Computed values

## orthorhombic BiVO$_{4}$ (space group C222$_{1}$)
r2SCAN meta-GGA results
theoretical density: 6.34 g/cm³
formation energy with respect to competing phases: 80 meV atom⁻¹
cohesive energy per atom: 5.09 eV atom⁻¹
measured: BiVO4 (pucherite, Pbcn): density = 6.69 g/cm³

## TaOI2Br (space group C2/m)
AMSET (on r²SCAN's bands) results
μ$_{n}$ in the cell: 1.0 cm² V⁻¹ s⁻¹
hole mobility μ$_{p}$ in the solar cell: 8.0 cm² V⁻¹ s⁻¹

## Pd2Sn2S15 (space group P1)
r²SCAN+rVV10 results
ΔH$_{f}$: -0.2 eV atom⁻¹

## monoclinic LaMnHfO$_{5}$ (space group C2)
r²SCAN+U results
ΔH$_{f}$: -3.3 eV atom⁻¹